Calculated properties

compound & space group & case & functional & remark & result \\
\hline
amorphous SiO$_2$ with 4.1 Si-CH$_3$ groups/nm² & - & C atom (in a molecule with no bond to the surface; bonded to 2 H, C and Ga; one of 3 alike) of intact adsorbed GaEt3, coverage 0.69 × 10¹⁴ cm⁻² & PBEsol ΔSCF on r2SCAN+rVV10 geometries & its lab check passed, but had no case like this; one small patch, and a learned potential made the glass & C 1s XPS binding energy referred to the vacuum level of the surface before adsorption and calibrated to a single measured peak 288.21 eV \\
reaction between surface-bound ZnCl and H that leaves Zn and HCl adsorbed on the (0001) plane of ruthenium & - & - & RPBE//rev-vdW-DF2 & this method puts whole depositions too far uphill & surface reaction energy ΔE, each adsorbate in its own cell 1.66 eV \\
Ga & Cmce & axes a < c < b & r2SCAN + Boltzmann transport with electron-phonon scattering & this method missed its lab check on Hall coefficients for a constant mean free path; so anisotropic that a polycrystal's value can lie far from the mean; may not be converged & ordinary R$_H$ (B ∥ a, B → 0, 295 K) -6.38 ×10⁻¹⁰ m³/C; 295 K ordinary Hall coeff. (low field, B along b, − for electrons, + for holes) -0.927 ×10⁻¹⁰ m³/C; weak-field ordinary Hall constant at 295 K for a c-axis field (positive if hole-like) -5.51 ×10⁻¹⁰ m³/C; ordinary Hall effect (OHE) coefficient averaged over orientations at 295 K (weak field, negative for electrons) -4.27 ×10⁻¹⁰ m³/C; Hall mobility μ$_H$ limited by electron-phonon scattering (T = 295 K, from orientationally averaged quantities) 31 cm² V⁻¹ s⁻¹ \\
AlMe2Cl adsorbate on pristine AlN(10$\bar{1}$0) & - & adsorbed as the whole molecule, 1.08 per square nanometre & r2SCAN+rVV10 & not checked against measurements; at best metastable, as a reacted form is lower in r2SCAN+rVV10 & energy of adsorption from one-half of an isolated [(CH3)2AlCl]2 molecule -2.76 eV \\